DFT results

half-Heusler IrZrAs by r2SCAN → nearest neighbours (Ir–As) 2.65 Å, nearest neighbours (Zr–Ir) 2.65 Å
β-trimagnesium diarsenide (space group P-3m1), for T = 300 K by r2SCAN → frequency below which heat is carried (50%) 65 cm-1, frequency below which heat is carried (90%) 155 cm-1
lithium titanium oxyphosphate (space group Pnma) by r2SCAN → energy above hull 0.0 meV/atom, cohesive energy 5.82 eV/atom, density 3.23 g/cm³
Er$_{4}$Na$_{5}$Si$_{4}$O$_{16}$F (space group I-4), for T = 300 K by r2SCAN → lattice thermal conductivity 1.9 W/(m K), isotopically pure lattice thermal conductivity 1.9 W/(m K), lattice thermal conductivity in 100 nm grains 1.6 W/(m K), lattice thermal diffusivity 0.74 mm²/s, isochoric heat capacity 2.61 MJ/(m³ K), heat capacity weighted anharmonic linewidth percent of frequency 3.4
AgAsSe$_{2}$ (space group R-3m), conduction electrons by HSE06 + SOC → highest power factor over relaxation time (with a coefficient of at least 100 microvolt per K, 300 K) 24 ×10¹⁰ W/(m K² s)
Pt$_{2}$Nd$_{3}$ (space group R-3) by r2SCAN → resistivity at 300 K (a) 210 μΩ cm, resistivity at 300 K (c) 220 μΩ cm
Cu$_{2}$AgPS$_{4}$ (space group Pmn2$_{1}$), for T = 300 K by r2SCAN → frequency below which heat is carried (50%) 30 cm-1, frequency below which heat is carried (90%) 74 cm-1
manganese(II) hexafluoroarsenate (space group P-1) by r²SCAN+U+rVV10 (remark: without LO-TO splitting) → highest zone-center phonon 769 cm⁻¹
stannite-type HgCu$_{2}$GeS$_{4}$, valence-band holes by r²SCAN + SOC (remark: The undoped crystal's own electrons and holes change the coefficient by 10 μV/K or more up to 10¹⁹ per cm³ at 600 K and up to 10²⁰ at 900 K, and the second set's often at heavier doping and lower temperature too. Those values, of which some even have their sign reversed, hang on the gap, and on giving electrons and holes the same relaxation time. r2SCAN usually makes a gap too narrow. HSE06 gives these bands a gap of 1.09 eV) → Seebeck coefficient at 300 K (doping 1e+18 per cm³) 562 μV/K, Seebeck coefficient at 300 K (doping 1e+19 per cm³) 374 μV/K, Seebeck coefficient at 300 K (doping 1e+20 per cm³) 206 μV/K, Seebeck coefficient at 300 K (doping 1e+21 per cm³) 73 μV/K
KCu(CO3)F (space group Pmc21), at 300 K by r2SCAN → frequency below which heat is carried (50%) 56 cm-1, frequency below which heat is carried (90%) 222 cm-1
RbPbPS4 (space group Pnma) by r²SCAN+rVV10 (remark: has imaginary modes) → most imaginary phonon frequency -34 cm-1, highest phonon frequency 586 cm-1, highest longitudinal phonon frequency at gamma 585 cm-1
Sr$_{2}$GeSe$_{2}$S$_{2}$ (space group Ama2) by HSE06 → electronic permittivity 5.02, refractive index 2.24, birefringence 0.112, reflectance below the gap 0.146, electronic polarisability 25.5 Å³ per formula unit
bismuthinite (bismuth trisulfide) (space group Pnma) by r²SCAN and r²SCAN+rVV10 → highest polar longitudinal frequency 305 cm-1
SrAs$_{2}$O$_{4}$ (space group C2) by r²SCAN and r²SCAN+rVV10 (remark: signs depend on the cell's orientation) → electrons' part of the Pockels coefficient (r22) -0.35 pm/V, electrons' part of the Pockels coefficient (r32) 0.03 pm/V, electrons' part of the Pockels coefficient (r12) 0.16 pm/V, electrons' part of the Pockels coefficient (r61) 0.14 pm/V, electrons' part of the Pockels coefficient (r52) 0.03 pm/V, electrons' part of the Pockels coefficient (r43) 0.02 pm/V
Ta5S8 (space group P63/mmc) by r2SCAN → highest mode slope 6.0 cm-1/GPa, highest mode Gruneisen parameter 1.48, bulk modulus 101 GPa
Cu2GaAlSe4 (space group I-4), at 600 K by r2SCAN → frequency below which heat is carried in 100 nm grains (50%) 42 cm-1, frequency below which heat is carried in 100 nm grains (90%) 87 cm-1
quadruple perovskite Fe$_{4}$Cu$_{3}$NdO$_{12}$ by r²SCAN+U → mean phonon frequency (Nd) 130 cm-1, mean phonon frequency (Cu) 269 cm-1, mean phonon frequency (Fe) 248 cm-1, mean phonon frequency (O) 443 cm-1
Ta$_{2}$NiTe$_{2}$O$_{10}$ (space group P-1) by r²SCAN+U and HSE06 → highest polar longitudinal frequency 881 cm-1
rubidium chloroplatinate (space group Fm-3m), for T = 300 K by r²SCAN+rVV10 → frequency below which heat is carried in 100 nm grains (50%) 40 cm-1, frequency below which heat is carried in 100 nm grains (90%) 62 cm-1
SnNbF7 (space group P21/m), electrons by r²SCAN + SOC (remark: The electrons are so heavy that they may hop rather than move in bands, which the calculation assumes) → highest power factor over relaxation time (300 K) 9.2 ×10¹⁰ W/(m K² s), highest power factor over relaxation time (600 K) 9.2 ×10¹⁰ W/(m K² s), highest power factor over relaxation time (900 K) 7.3 ×10¹⁰ W/(m K² s)
InZnON (space group Pmc2$_{1}$), for T = 600 K by r2SCAN → lattice thermal conductivity (a) 15 W/(m K), lattice thermal conductivity (b) 10 W/(m K), lattice thermal conductivity (c) 11 W/(m K)
monoclinic lead orthophosphate (space group C2/c) by r²SCAN+rVV10 → rms displacement at 298 K (O, a) 0.115 Å, rms displacement at 298 K (O, b) 0.135 Å, rms displacement at 298 K (O, c) 0.138 Å
diiridium trisulfide (space group R-3c) by r2SCAN → electronic permittivity 16.1, ionic permittivity 0.75, refractive index 4.02, birefringence 0.092, reflectance below the gap 0.362, electronic polarisability 16.3 Å³ per formula unit
majindeite (Mo$_{3}$Mg$_{2}$O$_{8}$), valence-band holes by HSE06 + SOC (remark: The holes are so heavy that they may hop rather than move in bands, which the calculation assumes) → Seebeck coefficient at 600 K (doping 1e+18 per cm³) 860 μV/K, Seebeck coefficient at 600 K (doping 1e+19 per cm³) 662 μV/K, Seebeck coefficient at 600 K (doping 1e+20 per cm³) 464 μV/K, Seebeck coefficient at 600 K (doping 1e+21 per cm³) 264 μV/K